First-principles data

At the DFT-HSE06 level, a (100)-oriented monoclinic Nb5V surface (C2/m) (19.4-Å-thick slab) shows a calculated band gap of 0.00 eV. According to DFT-HSE06, a (001)-oriented orthorhombic CaRhSn2 surface (Cmcm) (14.9-Å-thick slab) has a calculated band gap of 0.00 eV. At the DFT-PBEsol level, a (11-20)-oriented rhombohedral CoNi2Zn surface (R-3m) (5.0-Å-thick slab) shows a surface energy of 2.25 J/m2. According to DFT-r2SCAN, orthorhombic ordered LaP0.2As0.8 (Immm) has a lowest optical phonon at the zone centre (negative if imaginary) of 66.82 cm⁻¹. According to LDA+SOC, tetragonal BaCu2O2 (I4_1/amd) has a calculated widest gap near the Fermi level of 1.280 eV and a calculated gap between filled and empty levels of 1.280 eV. At the rev-vdW-DF2 level, tetragonal NbRu3Ge2 (P4/mmm) (remark: doubtful: it includes the strain energy of another functional's geometry) shows a formation energy of -0.23 eV/atom. According to DFT-PBEsol, orthorhombic PdNiGeSi (Pmn2_1) has a formation energy of -0.48 eV/atom. According to EV93, a (101)-oriented tetragonal CsIF surface (I4/mmm) (8.5-Å-thick slab) has an electron affinity of 1.99 eV. At the DFT-r2SCAN level, trigonal ZrTiVN3 (P3m1) shows a density of states within about 0.4 eV of the Fermi level of 0.551 states/eV per atom. According to r2SCAN+SOC, a (11-20)-oriented hexagonal Ti4SiC2Sb surface (P-6m2) (7.8-Å-thick slab) has a work function of 3.79 eV. According to r2SCAN+D3(BJ)-ATM, a scandium-for-titanium substitution (Sc_Ti) in monoclinic ordered SrHf0.5Ti0.5O3 (C2/m) (1 of 4 replaced) has a substitution energy of 2.17 eV. At the DFT-PBEsol level, Sc substituting for W in scheelite SrWO4 (I41/a) (1 in 10) shows a substitution energy of 5.37 eV. According to PET-OMAD-S (machine-learned potential), a (11-20)-oriented trigonal BaMoSbO6 surface (P312) (10.8-Å-thick slab) has a surface energy of 0.44 J/m2. According to v2-sregTM, a neutral tin vacancy defect (Vac_Sn) (site 2 of 2) in monoclinic GeSiCSn (Pm) (simulation box of 32 atoms) has a density of states within about 0.4 eV of the Fermi level of 0.228 states/eV per atom. At the DFT-r2SCAN level, a (001)-oriented orthorhombic Au5Cu6Zn surface (Immm) (17.7-Å-thick slab) (remark: doubtful) shows a density of states within about 0.2 eV of the Fermi level of 0.304 states/eV per atom. According to AM05, a (11-20)-oriented hexagonal LiSrP surface (P6_3/mmc) (4.3-Å-thick slab) has a calculated band gap of 0.94 eV. According to DFT-HSE06, a (100)-oriented orthorhombic BaPd2Al5 surface (Immm) (10.4-Å-thick slab) has a density of states within about 0.2 eV of the Fermi level of 0.459 states/eV per atom. At the DFT-PBEsol level, orthorhombic Ta4NbMo2 (Cmmm) shows a volume of 17.4 Å³/atom. At the DFT (LDA) level, a zinc-for-indium substitution (Zn_In) in cubic La6In2CO (Fm-3m) (1 of 8 replaced) shows a density of states within about 0.4 eV of the Fermi level of 0.603 states/eV per atom. According to DFT-r2SCAN, a tungsten-for-iridium substitution (W_Ir) in B2 IrAl (Pm-3m) (1 of 16 replaced) (remark: doubtful: a missing or small moment may come from starting with too little spin, or none) has a density of states within about 0.4 eV of the Fermi level of 0.238 states/eV per atom. According to DFT-HSE06, a (010)-oriented monoclinic CrIrNi surface (P2_1/m) (4.2-Å-thick slab) (remark: doubtful: it includes the strain energy of another functional's geometry) has a surface energy of 2.53 J/m2. At the DFT-PBEsol level, In7Sn5 (Pmm2) shows a formation energy of -0.01 eV/atom. According to DFT-PBEsol, a (101)-oriented tetragonal ordered Ta2Ge0.5Si0.5 surface (P4/mcc) (5.9-Å-thick slab) has a work function of 4.03 eV. According to rVV10, trigonal ordered Hf0.2Zr0.8Se1.4Te0.6 (P3m1) has an elastic constant C44 of 11.20 GPa and a Poisson's ratio (Hill average) of 0.246. At the DFT-r2SCAN level, a (11-20)-oriented trigonal RbScGeCl6 surface (P312) (13.3-Å-thick slab) shows an ionization energy of 6.73 eV. According to optB86b-vdW, a neutral tungsten vacancy defect (Vac_W) (site 2 of 3) in trigonal NbW3Se7Te (P3m1) (48-atom simulation cell, with respect to the elemental phases) (remark: doubtful: it includes the strain energy of another functional's geometry) has a formation energy of 2.99 eV. At the rVV10 level, a 2D form of monoclinic Ta2CrS5Se (Cm) (2-layer stack) shows a net magnetic moment of 0.22 μB/atom. According to DFT-r2SCAN, a copper-for-palladium substitution (Cu_Pd) (site 2 of 4) in tetragonal PtPd9Au2 (P4/mmm) (1 of 18 replaced) has a density of states within about 0.4 eV of the Fermi level of 1.346 states/eV per atom. According to r2SCAN+SOC, tetragonal UOS (uranium oxysulphide) (P4/nmm) has a net magnetic moment of 0.62 μB/atom. According to BEEF-vdW, a lithium-for-gallium substitution (Li_Ga) (12-fold site) in tetragonal ZrIrGa5 (P4/mmm) (1 of 20 replaced) has a density of states within about 0.4 eV of the Fermi level of 0.375 states/eV per atom. At the vdW-DF-cx level, monoclinic Hf2Zr2VS10 (C2/m) shows a largest spin moment on one atom of 1.111 μB. According to r2SCAN+D4, Bi substituting for Te in Cd3S2Te (Fdd2) (1 in 4) has a calculated widest gap near the Fermi level of 0.209 eV and a calculated gap between filled and empty levels of 0.209 eV.